{"formula": "substrate-free Hf0.5Zr0.5O2 film 6 cation layers thick, cut parallel to the (010) plane of the monoclinic P21/c crystal", "case": "ordered in alternate Hf and Zr planes, 1×2 simulation cell, zero adsorbate coverage", "xc": "r2SCAN+rVV10", "remark": "this method missed its lab check", "relative change in interlayer spacing from the bulk value for cation layers 1 and 2 (layer 1 at the surface, mean of the two faces) [%]": -8.0, "relative change in interlayer spacing from the bulk value for cation layers 2 and 3 (layer 1 at the surface, mean of the two faces) [%]": 1.9, "relative change in interlayer spacing from the bulk value for cation layers 3 and 4 (layer 1 at the surface, mean of the two faces) [%]": -0.7}
{"formula": "substrate-free ZrO2 film 2 cation layers thick, cut parallel to the (001) plane of the monoclinic P21/c crystal", "case": "H2O uptake: 2 per 27 Å² per face", "xc": "r2SCAN+rVV10", "remark": "not checked against measurements", "relative change in interlayer spacing from the bulk value for cation layers 1 and 2 (layer 1 at the surface, mean of the two faces) [%]": 1.9}
{"formula": "substrate-free HfO2 film 3 cation layers thick, cut parallel to the (111) plane of the monoclinic P21/c crystal", "case": "H2O uptake: 4 per 49 Å² per face", "xc": "r2SCAN+rVV10", "remark": "not checked against measurements", "relative change in interlayer spacing from the bulk value for cation layers 1 and 2 (layer 1 at the surface, mean of the two faces) [%]": 0.3}